Computed values

Sc2GeS5 (P21/c) / r2SCAN+rVV10 / magnetic moment 0.0 μB per atom
1T-CoTe2(0001), spin-paired calculation / DFT (r2SCAN) / surface energy γ 0.2 J m⁻²
Ni2 O6 Sr3 (R-3c) / DFT (r2SCAN) / shear elastic modulus 71 GPa / elastic modulus 181 GPa
Cr2VO5 (P21/c) / r2SCAN+U / enthalpy of formation -2.4 eV per atom
Os1 Ta1 (Pm-3m) / DFT (r2SCAN) / enthalpy of formation -0.3 eV per atom
C3 Mn4 N1 (P-43m) / DFT (r2SCAN) / bulk modulus K 154 GPa
Ca1 Ni4 Ta2 (P4/mmm) / DFT (r2SCAN) / crystal density 8.97 g/cm³ / ΔE vs. competing phases 37 meV atom⁻¹ / E_coh per atom 5.47 eV per atom / N(EF) 0.49 per eV per atom
LiBaInP2 (P21/c) / HSEsol / cell volume per atom 24 Å³/atom
Ba4 Fe2 O16 Si3 Zn3 (P1) / hybrid DFT (HSE06) / enthalpy of formation -2.5 eV per atom
HfTi2S6 (P-31m) / r2SCAN+rVV10, at 300 K with vibrations / vibrationally corrected r²SCAN volume at 300 K 20.69 Å³/atom
Mg4Nb2O9 (P-3c1) / hybrid DFT (HSE06) / calculated energy gap 5.3 eV
As2 Ti5 (P4/mmm) / r2SCAN+rVV10 / crystal density 5.53 g/cm³ / ΔE vs. competing phases 289 meV atom⁻¹ / E_coh per atom 4.94 eV per atom / N(EF) 0.66 per eV per atom
Cu2 Ni1 O5 Zn1 (P2/m) / r2SCAN+U / cell volume per atom 10 Å³/atom
perovskite BaZrS3 (Pnma), (010) surface / r2SCAN+rVV10 (remark: may be polar) / surface energy γ 0.8 J m⁻²
Al1 Bi1 Mo2 Nb4 (Pmmm) / DFT (r2SCAN) / crystal density 9.43 g/cm³ / ΔE vs. competing phases 106 meV atom⁻¹ / E_coh per atom 5.45 eV per atom / N(EF) 0.40 per eV per atom
B1 Co1 Ga1 (C2/c) / DFT (r2SCAN) / crystal density 7.27 g/cm³ / ΔE vs. competing phases 175 meV atom⁻¹ / E_coh per atom 4.62 eV per atom / N(EF) 0.42 per eV per atom
Cr1 I1 Te1 (I41md) / r2SCAN+rVV10 / max. atomic moment 3.21 μB / magnetization 0.40 T / magnetic energy difference ΔE = E_other − EFM (lowest-energy other order) 17 meV per magnetic atom
F2 Nb1 Te1 (C2/m) / r2SCAN+rVV10 / enthalpy of formation -2.1 eV per atom
Al2 Be3 C3 (R3m) / diffusion Monte Carlo on cohesion (with LDA's fixed nodes) / atomisation energy per atom calculated with diffusion QMC 5.16 eV per atom
Mg1 O3 Si1 (P63/mmc) / DD-RSH-CAM / calculated Eg^dir − Eg (DD-RSH-CAM) 0.66 eV
Cd1 Cu3 O4 (Pm-3n) / r2SCAN+U / max. atomic moment 0.60 μB / magnetization 0.00 T / magnetic energy difference ΔE = E_other − EFM (lowest-energy other order) -70 meV per magnetic atom
ErMo3 (Fm-3m) / DFT (r2SCAN) / enthalpy of formation 0.3 eV per atom
Nb2 Pd1 Sc1 (F-43m) / DFT (r2SCAN) / cell volume per atom 18 Å³/atom
Al1 Hf3 N5 (Pnma) / DFT (r2SCAN) / cell volume per atom 12 Å³/atom
Al2 Co1 Ga1 (C2/m) / DFT (r2SCAN) / magnetic moment 0.0 μB per atom
InSi3N5 (P21) / DFT (r2SCAN) / magnetic moment 0.0 μB per atom
Zn2N (P-3m1) / DFT (r2SCAN) / crystal density 5.95 g/cm³ / ΔE vs. competing phases 89 meV atom⁻¹ / E_coh per atom 2.51 eV per atom / N(EF) 0.27 per eV per atom
In1 N2 Ti1 (R-3m) / DFT (r2SCAN) / crystal density 7.05 g/cm³ / ΔE vs. competing phases 375 meV atom⁻¹ / E_coh per atom 4.83 eV per atom / N(EF) 0.27 per eV per atom
Al1 Hg1 Sb3 Si1 (P4/nmm) / r2SCAN+rVV10 / crystal density 7.04 g/cm³ / ΔE vs. competing phases 247 meV atom⁻¹ / E_coh per atom 2.78 eV per atom / N(EF) 0.36 per eV per atom
As6 Co4 Ga6 Mn1 O18 Rh1 Sr12 (C222) / DFT (PBEsol) / cell volume per atom 15 Å³/atom
Hf3 O8 Si1 (I-42m) / hybrid DFT (HSE06) / calculated smallest direct band-gap energy Eg,dir 6.57 eV
C2 Ca1 Co2 Y1 (P-4m2), double counting: fixed, bands: r2scan, kelvin: 600 / r2SCAN+DMFT at 600 K with a fixed double counting / magnetic-ion contribution to the states at the poorer edge of the DMFT gap (0 if there is no gap or a wide band sets it) 0.00 %